Relaxed structures from a DFT study of K on Al's site in GaAlAs2 (P-4m2)

They can include metastable forms and reference structures, such as a clean host or a free molecule. Learned potentials proposed many of the starting structures, and made any amorphous part.

A periodic cell (Al11As24Ga12K, charge -2), relaxed in r2SCAN with forces of up to 0.16 eV/Å left:
48
Lattice="-4.0142 -8.0284 -5.6691 4.0142 -8.0284 5.6691 -8.0284 4.0142 5.6691" pbc="T T T"
Al -5.969 -6.116 -2.903
Al -2.033 -10.018 -2.697
As -5.981 -4.142 -1.497
As -2.067 -12.069 -1.397
As -2.121 -8.103 -1.27
As -6.045 -8.027 -1.348
As -2.057 -3.962 -1.346
Ga -7.992 -4.091 -0.078
Ga -4.021 -3.978 0.027
Ga -0.081 -3.921 0.015
Ga -0.091 -12.102 0.073
Ga -4.056 -8.072 0.125
Ga -0.122 -8.079 0.067
As -7.007 -1.998 0.663
As 0.013 -14.095 1.421
As -0.007 -5.972 1.381
As -4.068 -10.075 1.535
As -0.034 -10.072 1.49
As -8.075 -6.005 1.485
As -4.047 -5.995 1.468
As -3.873 -1.983 1.488
As 0.05 -1.97 1.481
K -9.244 -2.09 2.503
Al 1.946 -6.01 2.845
Al -1.983 -5.926 2.79
Al -5.892 -1.985 2.834
Al -6.077 -10.053 2.902
Al -2.03 -10.051 2.93
Al 1.951 -10.056 2.931
Al -6.049 -6.01 2.872
Al -1.915 -1.985 2.913
As 1.97 -8.007 4.231
As -1.977 -7.914 4.161
As -6.067 -12.078 4.27
As -6.09 -8.019 4.283
As -6.112 -3.997 4.275
As -2.039 -3.995 4.301
As -6.076 0.016 4.257
Ga -4.002 -7.959 5.606
Ga -0.021 -8.027 5.678
Ga 3.948 -8.003 5.693
Ga -4.088 -4.007 5.699
Ga -0.032 -4.03 5.735
Ga -4.071 0.021 5.7
As -4.08 -6.02 7.124
As -0.027 -6.049 7.126
As -4.056 -1.995 7.122
Al -2.045 -6.027 8.503

A periodic cell (Al11As24Ga12K), relaxed in r2SCAN with forces of up to 0.11 eV/Å left:
48
Lattice="-4.0142 -8.0284 -5.6691 4.0142 -8.0284 5.6691 -8.0284 4.0142 5.6691" pbc="T T T"
Al -5.979 -6.011 -2.944
K -1.959 -5.98 -1.803
As -6.021 -8.016 -1.483
As -6.029 -4.019 -1.476
As -1.999 -12.121 -1.429
As -2.015 -8.685 -1.123
As -2.013 -3.285 -1.077
Ga -4.097 -8.135 0.025
Ga -8.017 -3.946 -0.027
Ga -4.107 -3.887 0.034
As -7.983 -6.027 1.324
As -3.984 -6.019 1.333
As -0.027 -6.02 1.31
As 0.019 -10.121 1.437
As -8.115 -2.009 1.41
As 0.094 -14.053 1.475
As -4.064 -10.109 1.462
As -4.054 -1.919 1.477
As 0.043 -1.927 1.464
Al -9.96 -6.144 2.714
Al -6.083 -10.063 2.833
Al -2.004 -10.036 2.814
Al -6.009 -6.049 2.772
Al -1.996 -6.024 2.776
Al -6.121 -1.986 2.764
Al -1.992 -1.998 2.815
As -6.041 -12.059 4.229
As -6.024 -8.037 4.197
As -2.008 -8.019 4.184
As 2.017 -7.981 4.249
As -6.04 -4.026 4.166
As -2.002 -4.016 4.18
As -6.056 0.018 4.197
Ga -4.005 -8.112 5.627
Ga -0.024 -8.003 5.635
Ga -4.023 -4.018 5.582
Ga -0.017 -4.035 5.636
Ga -4.019 0.001 5.582
Ga -8.011 -11.958 5.691
Ga -8.01 -8.128 5.668
Ga -7.971 -4.139 5.683
Ga -7.967 0.135 5.706
As -3.98 -6.029 6.981
As -4.028 -2.013 7.009
As -0.016 -6.018 7.07
Al -5.967 -5.915 8.354
Al -6.036 -2.019 8.406
Al -2.029 -6.001 8.467

A periodic cell (Al11As24Ga12K, atomic moments summing to 1.1 μB), relaxed in r2SCAN with forces of up to 0.12 eV/Å left:
48
Lattice="-4.0142 -8.0284 -5.6691 4.0142 -8.0284 5.6691 -8.0284 4.0142 5.6691" pbc="T T T"
Al -5.992 -6.016 -2.96
K -1.932 -6.007 -1.951
As -2.003 -12.102 -1.459
As -6.027 -8.008 -1.485
As -6.034 -4.032 -1.492
As -2.006 -8.705 -1.011
As -2.01 -3.319 -1.005
Ga -0.02 -15.976 -0.011
Ga -8.023 -3.963 -0.045
Ga -4.132 -3.942 0.038
Ga -4.128 -8.11 0.056
As -7.999 -6.014 1.336
As -0.01 -6.018 1.343
As 0.057 -14.056 1.431
As 0.023 -10.123 1.439
As -4.001 -6.022 1.365
As -8.062 -2.01 1.364
As -4.028 -1.932 1.444
As -4.065 -10.111 1.457
As 0.04 -1.917 1.454
Al -9.975 -6.126 2.747
Al -6.092 -1.983 2.744
Al -6.077 -10.065 2.84
Al -2.006 -10.034 2.813
Al -6.028 -6.05 2.786
Al -1.996 -6.019 2.785
Al -1.99 -1.999 2.815
As -6.052 -12.063 4.227
As -6.027 -8.036 4.204
As -2.007 -8.014 4.178
As 2.002 -7.955 4.202
As -6.024 -4.015 4.162
As -2.005 -4.015 4.187
As -6.043 0.013 4.191
Ga -4 -8.088 5.622
Ga -0.014 -8.001 5.616
Ga -4.02 -4.016 5.598
Ga -0.008 -4.037 5.626
Ga -4.019 0.003 5.597
Ga -8.028 -8.119 5.654
Ga -7.92 -4.101 5.712
Ga -7.932 0.098 5.729
As -4.001 -6.032 7.001
As -4.019 -2.008 7.017
As -0.028 -6.022 7.056
Al -5.98 -5.902 8.409
Al -6.02 -2 8.423
Al -2.035 -6.001 8.461

A periodic cell (Al11As24Ga12K, charge +2), relaxed in r2SCAN with forces of up to 0.13 eV/Å left:
48
Lattice="-4.0142 -8.0284 -5.6691 4.0142 -8.0284 5.6691 -8.0284 4.0142 5.6691" pbc="T T T"
Al -6.069 -6.014 -2.852
Al -2.05 -10.126 -2.826
As -6.073 -7.959 -1.372
As -2.07 -3.924 -1.368
As -2.055 -12.1 -1.349
As -6.04 -3.7 -1.214
As -2.118 -8.474 -1.05
Ga -8.329 -4.322 -0.065
Ga -0.056 -3.943 -0.05
Ga -0.112 -15.945 0.108
Ga -0.051 -12.109 0.068
Ga -4.158 -7.998 0.135
Ga -0.006 -8.039 0.072
Ga -3.945 -3.925 0.085
As -7.245 -2.284 0.592
As 0.002 -10.073 1.449
As -8.088 -6.184 1.432
As -0.008 -5.952 1.367
As 0.021 -1.973 1.427
As -3.828 -1.898 1.436
As -4.083 -10.059 1.5
As -4.053 -5.957 1.467
As 0.058 -13.988 1.625
Al -5.824 -2.085 2.721
Al -6.118 -10.069 2.83
Al 2.002 -10.027 2.846
Al -2.008 -9.892 2.794
Al -6.071 -6.068 2.84
Al 1.968 -6.008 2.789
Al -1.984 -5.878 2.771
K -9.125 -2.342 2.833
Al -1.907 -1.932 2.895
As -1.92 -7.862 4.137
As -6.121 -0.065 4.131
As -6.225 -12.107 4.194
As -6.107 -8.083 4.237
As 1.998 -7.978 4.244
As -6.112 -4.041 4.197
As -2.042 -3.95 4.258
Ga -3.97 -8.043 5.418
Ga 0.015 -7.952 5.649
Ga -4.083 -4.089 5.625
Ga -4.13 -0.125 5.597
Ga -0.063 -3.986 5.692
As -4.078 -6.144 7.012
As -4.078 -2.09 7.046
As -0.054 -5.967 7.127
Al -2.107 -6.077 8.436

A periodic cell (Al11As24Ga12K, charge +2, atomic moments summing to 1.1 μB), relaxed in r2SCAN with forces of up to 0.10 eV/Å left:
48
Lattice="-4.0142 -8.0284 -5.6691 4.0142 -8.0284 5.6691 -8.0284 4.0142 5.6691" pbc="T T T"
Ga -4.123 -7.941 -5.54
Al -2.029 -10.086 -2.789
Al -6.122 -6.034 -2.791
As -2.039 -12.072 -1.363
As -6.079 -7.998 -1.357
As -2.112 -8.14 -1.346
As -6.052 -3.734 -1.224
As -2.088 -3.604 -1.127
Ga -0.062 -8.014 -0.03
Ga -8.404 -4.382 0.008
Ga -0.044 -12.11 0.068
Ga -4.082 -8.033 0.061
Ga -4.051 -4.001 0.168
As -7.244 -2.38 0.583
As -0.015 -10.035 1.385
As -8.093 -6.265 1.436
As 0.002 -5.987 1.373
As -3.837 -1.924 1.447
As -4.041 -10.053 1.457
As -4.041 -6.036 1.478
As 0.036 -1.978 1.453
As -0.013 -14.001 1.639
Al -5.828 -2.165 2.731
K -9.118 -1.663 2.707
Al -6.076 -10.109 2.803
Al -1.988 -9.914 2.783
Al 1.963 -9.934 2.801
Al -6.07 -6.123 2.834
Al 1.979 -5.991 2.813
Al -1.972 -5.897 2.78
Al -1.913 -1.964 2.905
As -1.906 -7.895 4.138
As -6.108 -0.119 4.121
As -6.235 -12.133 4.193
As -6.101 -8.14 4.237
As -6.091 -4.101 4.198
As 1.994 -7.951 4.264
As -2.034 -3.982 4.271
Ga -3.955 -8.106 5.388
Ga -4.077 -4.15 5.635
Ga -4.119 -0.202 5.611
Ga 0.01 -7.972 5.669
Ga -0.038 -4.008 5.691
Ga -7.994 0.047 5.695
As -4.083 -6.225 7.027
As -0.066 -5.988 7.132
As -4.071 -2.156 7.064
Al -2.113 -6.111 8.454

A periodic cell (Al11As24Ga12K, charge -1, atomic moments summing to 0.5 μB), relaxed in r2SCAN with forces of up to 0.14 eV/Å left:
48
Lattice="-4.0142 -8.0284 -5.6691 4.0142 -8.0284 5.6691 -8.0284 4.0142 5.6691" pbc="T T T"
Al -5.945 -6.052 -2.93
Al -2.03 -10.115 -2.77
As -5.962 -4.073 -1.514
As -2.042 -12.12 -1.396
As -6.051 -7.991 -1.397
As -2.006 -4.079 -1.417
As -2.115 -8.495 -0.988
Ga -7.979 -4.039 -0.134
Ga -0.056 -16.002 0.034
Ga -4.047 -12.026 0.034
Ga -8.068 -7.973 0.018
Ga -3.975 -3.958 -0.027
Ga -0.059 -3.918 -0.015
Ga -0.063 -12.091 0.063
Ga -0.013 -8.057 0.132
Ga -4.161 -8.011 0.158
As -7.238 -1.929 0.815
As 0.079 -14.067 1.436
As 0.005 -5.951 1.393
As -3.896 -1.962 1.434
As -4.089 -10.055 1.522
As 0.019 -10.081 1.499
As -8.06 -5.949 1.451
As -4.048 -5.945 1.458
As 0.032 -1.966 1.462
K -9.273 -2.581 2.729
Al 1.972 -6.056 2.838
Al -1.985 -5.938 2.788
Al -5.887 -1.944 2.827
Al 2.006 -10.108 2.931
Al -6.088 -10.034 2.897
Al -2.021 -10.016 2.864
Al -6.051 -5.976 2.861
Al -1.938 -1.971 2.882
As 1.991 -8.049 4.231
As -1.986 -7.928 4.167
As -6.047 0.045 4.248
As -6.069 -12.053 4.257
As -6.092 -7.989 4.255
As -6.091 -3.962 4.26
As -2.032 -3.981 4.268
Ga -4.03 -7.892 5.581
Ga -0.01 -7.993 5.654
Ga -4.058 -3.975 5.684
As -4.052 -5.983 7.107
As -0.004 -6.011 7.098
As -4.048 -1.968 7.099
Al -2.016 -6.001 8.485

A periodic cell (Al11As24Ga12K, charge +1, atomic moments summing to 0.5 μB), relaxed in r2SCAN with forces of up to 0.13 eV/Å left:
48
Lattice="-4.0142 -8.0284 -5.6691 4.0142 -8.0284 5.6691 -8.0284 4.0142 5.6691" pbc="T T T"
Al -6.071 -6.021 -2.86
Al -2.059 -10.131 -2.801
As -2.049 -12.102 -1.375
As -6.078 -7.946 -1.36
As -2.061 -4.019 -1.405
As -6.019 -3.691 -1.209
As -2.12 -8.421 -1.072
Ga -8.312 -4.324 -0.078
Ga -4.056 -12.005 0.028
Ga -0.082 -3.935 -0.047
Ga -0.141 -15.963 0.11
Ga -0.061 -12.097 0.069
Ga -4.157 -7.988 0.15
Ga -0.011 -8.026 0.085
Ga -3.902 -3.91 0.085
As -7.218 -2.287 0.576
As 0.017 -10.057 1.442
As -8.097 -6.174 1.437
As -0.004 -5.939 1.369
As 0.022 -1.973 1.434
As -3.825 -1.892 1.441
As -4.077 -10.037 1.499
As -4.05 -5.94 1.468
As 0.027 -13.995 1.582
K -9.15 -2.354 2.743
Al -5.82 -2.084 2.727
Al -6.108 -10.079 2.834
Al -1.995 -9.887 2.789
Al -6.067 -6.064 2.837
Al 1.96 -6.025 2.814
Al -1.98 -5.865 2.774
Al 1.987 -10.078 2.899
Al -1.907 -1.922 2.903
As -1.919 -7.855 4.135
As -6.127 -0.067 4.139
As -6.23 -12.109 4.2
As -6.106 -8.082 4.233
As 1.987 -8.005 4.223
As -6.113 -4.039 4.199
As -2.038 -3.941 4.269
Ga -3.967 -8.039 5.418
Ga -4.085 -4.096 5.636
Ga -4.133 -0.124 5.611
Ga 0.019 -7.95 5.653
As -4.09 -6.156 7.031
As -0.057 -5.96 7.126
As -4.082 -2.095 7.059
Al -2.107 -6.081 8.444

A periodic cell (Al11As24Ga12K, charge +1, atomic moments summing to 1.6 μB), relaxed in r2SCAN with forces of up to 0.13 eV/Å left:
48
Lattice="-4.0142 -8.0284 -5.6691 4.0142 -8.0284 5.6691 -8.0284 4.0142 5.6691" pbc="T T T"
Al -5.978 -6.048 -2.945
As -6.02 -4.055 -1.514
As -2.04 -12.091 -1.433
As -6.06 -8.006 -1.449
As -2.08 -8.546 -1.07
As -2.06 -3.502 -1.082
Ga -8.042 -4.097 -0.128
Ga -0.041 -15.987 0.004
Ga -0.045 -12.133 0.01
Ga -4.157 -8.062 0.082
Ga 0.028 -8.099 0.068
Ga -4.14 -3.982 0.057
Ga 0.042 -3.933 0.068
As -7.575 -2.004 1.013
As 0.071 -14.066 1.443
As -0.027 -10.115 1.44
As -8.035 -6.015 1.395
As -4.034 -6.015 1.423
As -0.023 -6.011 1.368
As -3.992 -1.953 1.439
As 0.002 -1.93 1.45
As -4.08 -10.09 1.46
Al -2.044 -10.032 2.825
Al -10.036 -6.115 2.789
Al -6.046 -6.022 2.824
Al -2.003 -5.982 2.791
Al -6.076 -10.051 2.85
Al -5.963 -1.987 2.857
Al -1.988 -1.999 2.859
K -9.49 -2.017 3.221
As -6.084 -12.061 4.229
As -6.078 -8.027 4.225
As -1.992 -7.987 4.164
As 1.98 -7.99 4.227
As -6.058 -4.014 4.228
As -2.032 -4.01 4.232
As -6.059 0.023 4.232
Ga -4.024 -7.944 5.537
Ga -0.027 -7.996 5.643
Ga -4.036 0 5.648
Ga -4.035 -4.006 5.65
Ga -0.033 -4.031 5.657
As -4.036 -6.026 7.056
As -0.029 -6.022 7.081
As -4.038 -2.005 7.063
Al -6.045 -5.936 8.443
Al -2.037 -6.017 8.476
Al -6.048 -2.008 8.46

A periodic cell (Al11As24Ga12K, charge +2, atomic moments summing to 1 μB), relaxed in r2SCAN with forces of up to 0.10 eV/Å left:
48
Lattice="-4.0142 -8.0284 -5.6691 4.0142 -8.0284 5.6691 -8.0284 4.0142 5.6691" pbc="T T T"
Al -5.922 -6.038 -2.875
K -1.904 -6.313 -1.728
As -5.969 -8.076 -1.502
As -6.016 -4.04 -1.456
As -1.999 -11.783 -1.207
As -2.004 -3.447 -1.163
As -1.999 -9.135 -1.085
Ga -8.054 -3.984 -0.097
Ga -0.002 -15.997 -0.005
Ga -4.082 -4.003 0.018
Ga -4.111 -8.302 0.067
As -7.934 -6.043 1.238
As -3.95 -6.124 1.304
As -0.051 -6.087 1.312
As -8.097 -2.007 1.317
As -0.085 -2.012 1.341
As -4.069 -2.007 1.428
As 0.157 -14.074 1.453
As -4.108 -10.16 1.587
As 0.083 -10.133 1.607
Al -9.997 -6.062 2.42
Al -5.989 -6.075 2.735
Al -2.01 -6.056 2.807
Al -2.035 -2.06 2.821
Al -6.123 -2.019 2.792
Al -6.135 -10.061 2.899
Al -2.013 -10.044 2.88
As -6.081 -12.088 4.225
As -6.046 -8.01 4.21
As -2.024 -8.028 4.241
As -6.028 -4.066 4.155
As -2.009 -4.045 4.218
As -6.023 -0.012 4.178
As 1.994 -7.771 4.275
Ga -3.978 -0.032 5.532
Ga -4.051 -8.017 5.628
Ga -4.035 -4.012 5.613
Ga -7.964 -0.006 5.632
Ga -0.029 -8.027 5.664
Ga -7.892 -4.296 5.727
Ga -7.913 -8.062 5.777
Ga -0.09 -4.058 5.759
As -3.995 -5.994 7.036
As -4.033 -1.972 7.028
As 0.036 -6.069 7.113
Al -6.051 -1.867 8.381
Al -2.008 -6.023 8.465
Al -5.912 -5.748 8.504

A periodic cell (Al11As24Ga12K, charge +1, atomic moments summing to 1.6 μB), relaxed in r2SCAN:
48
Lattice="-4.0142 -8.0284 -5.6691 4.0142 -8.0284 5.6691 -8.0284 4.0142 5.6691" pbc="T T T"
Al -5.909 -6.078 -2.933
As -5.979 -4.079 -1.511
As -1.987 -12.082 -1.389
As -6.04 -8.028 -1.433
As -2.056 -8.471 -1.094
As -2.045 -3.457 -1.022
Ga -8.011 -4.138 -0.141
Ga 0.022 -15.991 0.039
Ga 0.011 -12.157 0.058
Ga -4.133 -8.089 0.091
Ga 0.049 -8.103 0.088
Ga -4.128 -4.024 0.073
As -7.523 -2.045 0.984
As -8.016 -6.042 1.397
As -4.014 -6.045 1.438
As 0.016 -6.008 1.393
As -3.947 -1.974 1.436
As 0.189 -14.087 1.512
As -4.035 -10.113 1.468
As 0.028 -10.119 1.458
As 0.05 -1.937 1.484
Al -6.044 -10.071 2.844
Al -1.995 -10.051 2.829
Al -9.99 -6.101 2.825
Al -6.03 -6.048 2.83
Al -1.976 -5.998 2.801
Al -5.91 -2.012 2.847
Al -1.955 -2.019 2.874
K -9.288 -1.908 3.327
As -6.051 -12.085 4.221
As -6.054 -8.053 4.227
As -1.95 -8.008 4.169
As -6.042 -4.036 4.232
As -2.006 -4.032 4.246
As -6.05 0.002 4.229
As 2.044 -7.962 4.255
Ga -3.993 -7.974 5.529
Ga 0.02 -8.014 5.643
Ga -4.027 -0.027 5.649
Ga 0 -4.055 5.669
Ga -4.02 -4.035 5.66
Ga -7.955 0.088 5.77
As -4.002 -6.06 7.063
As 0.031 -6.049 7.091
As -4.014 -2.027 7.067
Al -1.99 -6.038 8.47
Al -5.995 -5.914 8.475
Al -6.003 -1.989 8.484

A periodic cell (Al11As24Ga12K), relaxed in r2SCAN with forces of up to 0.14 eV/Å left:
48
Lattice="-4.0142 -8.0284 -5.6691 4.0142 -8.0284 5.6691 -8.0284 4.0142 5.6691" pbc="T T T"
K -2.782 -5.465 -3.114
Al -6.211 -6.134 -2.89
As -2.081 -11.907 -1.521
As -5.897 -4.099 -1.499
As -5.977 -8.05 -1.399
As -1.938 -7.879 -1.403
As -1.88 -3.592 -1.095
Ga -3.9 -8.061 -0.01
Ga -7.986 -8.044 0.026
Ga -11.777 -4.221 0.035
Ga -7.854 -4.027 0.012
Ga -3.965 -4.004 0.07
As -0.82 -14.243 0.697
As -4.004 -10.061 1.427
As -3.975 -6.051 1.432
As -7.972 -6.034 1.431
As -8.03 -2.076 1.44
As 0.03 -10.099 1.452
As 0.032 -6.08 1.457
As -4.043 -2.005 1.493
As 0.08 -2.025 1.559
Al -6.005 -10.066 2.837
Al -1.997 -10.089 2.824
Al -5.975 -6.044 2.848
Al -1.983 -6.043 2.845
Al -9.945 -5.829 2.896
Al -6.074 -2.029 2.853
Al -2.009 -2.009 2.858
As -5.879 -12.084 4.232
As -2.003 -8.072 4.22
As -2.014 -4.031 4.236
As -5.994 -8.069 4.251
As -6.005 -4.044 4.259
As -5.991 -0.029 4.288
As 2.081 -7.812 4.488
Ga -8.105 -7.989 5.482
Ga -3.967 -8.142 5.71
Ga -0.071 -8.059 5.724
Ga -8.021 -4.065 5.67
Ga -4.008 -4.037 5.67
Ga -0.019 -4.008 5.656
Ga -7.893 -0.001 5.812
As -4.036 -6.041 7.091
As -0.174 -6.03 7.074
As -3.994 -2.037 7.102
Al -2.088 -6.062 8.546
Al -5.981 -5.971 8.54
Al -5.998 -1.923 8.502

A periodic cell (Al11As24Ga12K, charge -1, atomic moments summing to 0.6 μB), relaxed in r2SCAN:
48
Lattice="-4.0142 -8.0284 -5.6691 4.0142 -8.0284 5.6691 -8.0284 4.0142 5.6691" pbc="T T T"
Al -6.023 -6.006 -2.969
K -1.965 -5.693 -2.056
As -2.052 -12.074 -1.473
As -6.06 -7.975 -1.462
As -6.055 -4.024 -1.502
As -2.043 -8.384 -1.24
As -2.05 -3.154 -0.911
Ga -0.058 -15.952 0.003
Ga -0.066 -12.103 -0.016
Ga -4.076 -8.081 0.004
Ga -0.027 -8.101 0.011
Ga -8.042 -3.954 -0.048
Ga -4.165 -3.884 0.063
Ga 0.038 -3.856 0.104
As -0.045 -5.994 1.335
As -8.091 -1.997 1.337
As 0.016 -14.027 1.417
As -4.099 -10.057 1.447
As -0.023 -10.084 1.423
As -8.05 -5.996 1.354
As -4.043 -5.995 1.357
As -4.088 -1.892 1.494
As 0.029 -1.871 1.495
Al -6.108 -10.042 2.831
Al -2.043 -10.019 2.807
Al -10.007 -6.06 2.819
Al -6.062 -6.019 2.785
Al -2.031 -5.981 2.77
Al 1.958 -5.987 2.763
Al -6.154 -1.96 2.766
Al -2.022 -1.955 2.828
As -6.088 -12.039 4.233
As -6.078 -8.016 4.205
As -2.032 -7.981 4.163
As 1.96 -7.941 4.202
As -6.092 -3.994 4.181
As -2.047 -3.986 4.196
As -6.108 0.037 4.215
Ga -4.03 -8.083 5.601
Ga -0.054 -7.976 5.636
Ga -4.076 -4.003 5.597
Ga -0.04 -3.996 5.633
Ga -4.06 0.029 5.609
As -4.057 -6.027 6.999
As -4.064 -1.994 7.02
As -0.083 -5.988 7.071
Al -6.041 -5.907 8.411
Al -2.094 -5.985 8.47

A periodic cell (Al11As24Ga12K, charge -1, atomic moments summing to 0.5 μB), relaxed in r2SCAN with forces of up to 0.15 eV/Å left:
48
Lattice="-4.0142 -8.0284 -5.6691 4.0142 -8.0284 5.6691 -8.0284 4.0142 5.6691" pbc="T T T"
Al -5.984 -6.023 -2.958
K -1.958 -5.943 -1.949
As -2.001 -12.104 -1.477
As -6.018 -8.014 -1.475
As -6.021 -4.033 -1.492
As -2.003 -8.634 -1.061
As -2.002 -3.284 -0.973
Ga -0.027 -16.002 -0.004
Ga -0.014 -12.123 -0.017
Ga -4.086 -8.113 0.041
Ga -8.013 -3.969 -0.048
Ga -4.106 -3.919 0.043
As -8.005 -6.019 1.341
As -0.005 -6.022 1.342
As 0.056 -14.061 1.413
As 0.043 -10.121 1.445
As -4.006 -6.02 1.362
As -8.075 -2.014 1.36
As -4.071 -10.105 1.458
As -4.059 -1.929 1.471
As 0.055 -1.928 1.478
Al -6.078 -10.074 2.837
Al -1.999 -10.043 2.797
Al -9.971 -6.085 2.78
Al -6.027 -6.046 2.786
Al -1.994 -6.019 2.774
Al -6.112 -1.98 2.764
Al -1.993 -1.995 2.808
As -6.055 -12.074 4.226
As -6.031 -8.04 4.2
As -1.996 -8.021 4.167
As 2.014 -7.981 4.186
As -6.045 -4.02 4.177
As -2.005 -4.014 4.184
As -6.06 0.015 4.206
Ga -3.99 -8.097 5.61
Ga 0.001 -8.016 5.612
Ga -4.026 -4.021 5.591
Ga 0.002 -4.029 5.62
Ga -4.02 0.005 5.591
Ga -7.963 -4.116 5.717
Ga -7.957 0.108 5.743
As -3.998 -6.038 6.993
As -0.019 -6.024 7.049
As -4.024 -2.012 7.012
Al -5.97 -5.971 8.422
Al -6.026 -2.009 8.431
Al -2.03 -6.012 8.456

A periodic cell (Al11As24Ga12K, charge -2), relaxed in r2SCAN:
48
Lattice="-4.0142 -8.0284 -5.6691 4.0142 -8.0284 5.6691 -8.0284 4.0142 5.6691" pbc="T T T"
Al -6.015 -6.073 -2.983
K -1.933 -5.281 -2.451
As -2.028 -11.975 -1.485
As -6.018 -8.025 -1.462
As -6.003 -4.091 -1.536
As -1.989 -8.012 -1.386
As -2.029 -2.983 -0.707
Ga -7.988 -4.064 -0.104
Ga -0.062 -12.144 -0.023
Ga -3.978 -8.101 -0.041
Ga -0.052 -8.11 0.006
Ga -4.098 -3.975 0.042
Ga 0.036 -3.91 0.092
As -0.031 -14.11 1.339
As -7.978 -2.109 1.259
As -4.055 -10.083 1.418
As 0.009 -10.116 1.415
As -4.028 -6.056 1.372
As -8.033 -6.046 1.369
As 0.001 -6.019 1.359
As -4.091 -1.962 1.503
As 0.095 -1.912 1.507
Al -6.063 -10.078 2.813
Al -2.009 -10.071 2.794
Al 1.994 -9.92 2.817
Al -6.035 -6.058 2.791
Al -2.002 -6.016 2.764
Al -6.124 -2.015 2.79
Al -1.997 -1.989 2.787
Al -9.974 -5.909 2.897
As -6.06 -12.091 4.203
As -6.057 -8.063 4.208
As -1.995 -8.025 4.151
As 1.98 -7.889 4.153
As -6.078 -4.045 4.208
As -2.025 -4.017 4.193
As -6.087 -0.01 4.221
Ga -3.99 -8.148 5.588
Ga -0.01 -8.048 5.63
Ga 3.957 -8.017 5.629
Ga -4.052 -4.056 5.603
Ga -0.011 -4.031 5.628
Ga -4.026 -0.023 5.604
As -4.063 -6.092 7.011
As -0.069 -6.04 7.05
As -4.036 -2.033 7.025
Al -6.044 -1.899 8.445
Al -2.077 -6.044 8.453

A periodic cell (Al11As24Ga12K, charge -2), relaxed in r2SCAN with forces of up to 0.17 eV/Å left:
48
Lattice="-4.0142 -8.0284 -5.6691 4.0142 -8.0284 5.6691 -8.0284 4.0142 5.6691" pbc="T T T"
K -2.669 -6.013 -3.334
Al -6.124 -6.038 -2.814
As -2.063 -11.967 -1.527
As -5.962 -8.018 -1.357
As -5.915 -4.041 -1.403
As -1.924 -8.038 -1.31
As -1.901 -4.015 -1.301
Ga -3.985 -12.064 0.033
Ga -7.897 -3.966 0.043
Ga -3.905 -8.07 0.055
Ga 0.029 -8.068 0.07
Ga -7.977 -8.013 0.069
Ga -3.886 -3.987 0.059
Ga 0.042 -3.963 0.098
As -1.042 -14.054 0.699
As 0.022 -10.109 1.435
As -4.008 -10.074 1.482
As -7.974 -5.993 1.469
As -3.974 -6.031 1.47
As 0.045 -6.022 1.463
As -7.888 -2.012 1.452
As -3.954 -1.979 1.487
As 0.051 -1.935 1.477
Al 1.986 -10.169 2.881
Al -6.004 -10.056 2.894
Al -1.973 -10.074 2.851
Al -5.969 -6.022 2.888
Al -1.961 -6.014 2.861
Al 2.012 -6.035 2.893
Al -9.998 -5.905 2.885
Al -5.959 -1.989 2.871
Al -1.952 -1.979 2.885
As 1.952 -8.132 4.151
As -1.967 -8.039 4.229
As -5.988 -12.045 4.318
As -5.978 -8.04 4.289
As -5.99 -4.01 4.293
As -1.99 -4.007 4.283
As -5.981 0.004 4.325
Ga 3.943 -8.083 5.599
Ga -8.09 -7.982 5.568
Ga -3.918 -8.091 5.714
Ga 0.021 -8.033 5.689
Ga -3.998 -4.032 5.723
As -4.043 -6.055 7.12
As -0.14 -6.037 7.15
As -3.997 -2.016 7.148
Al -2.092 -6.024 8.58

A periodic cell (Al11As24Ga12K, charge -2), relaxed in r2SCAN with forces of up to 0.18 eV/Å left:
48
Lattice="-4.0142 -8.0284 -5.6691 4.0142 -8.0284 5.6691 -8.0284 4.0142 5.6691" pbc="T T T"
Al -6.003 -6.087 -2.959
K -1.993 -5.307 -2.343
As -2.013 -12.018 -1.466
As -6.005 -8.054 -1.458
As -5.992 -4.102 -1.496
As -1.954 -8.076 -1.371
As -2.009 -2.963 -0.666
Ga -7.987 -4.074 -0.068
Ga -0.038 -12.168 -0.016
Ga -3.963 -8.132 -0.039
Ga -0.014 -8.149 0.025
Ga -4.078 -3.992 0.073
Ga 0.055 -3.943 0.099
As -0.018 -14.14 1.348
As -8.023 -2.115 1.312
As -4.03 -10.108 1.421
As 0.024 -10.149 1.434
As -8.014 -6.076 1.378
As -4.005 -6.088 1.383
As 0.01 -6.053 1.371
As -4.103 -1.977 1.516
As 0.11 -1.953 1.524
Al -6.043 -10.101 2.813
Al -1.995 -10.098 2.811
Al -6.017 -6.084 2.798
Al -1.988 -6.048 2.782
Al -6.133 -2.034 2.813
Al -1.994 -2.016 2.786
Al -9.949 -5.967 2.905
As -6.045 -12.111 4.21
As -6.038 -8.089 4.208
As -1.99 -8.059 4.172
As 1.997 -7.904 4.168
As -6.049 -4.072 4.217
As -2.009 -4.04 4.196
As -6.068 -0.028 4.233
Ga -3.984 -8.164 5.61
Ga 0.003 -8.07 5.637
Ga 3.97 -8.059 5.636
Ga -4.027 -4.079 5.616
Ga -0.002 -4.056 5.634
Ga -4.006 -0.044 5.608
As -4.041 -6.107 7.025
As -4.017 -2.054 7.032
As -0.044 -6.063 7.056
Al -6.027 -1.925 8.443
Al -2.053 -6.066 8.464
Al -6.012 -5.928 8.495
